At the LDA level, a freestanding sheet of SbTeBr (P3m1) (layer count 1) (remark: doubtful) shows an E_vac − E_VBM of 6.23 eV.
According to HSE06, the (010) surface of Mg2CdZnS4 (Cm) (4.0 Å film) has an E_vac − E_VBM of 7.17 eV.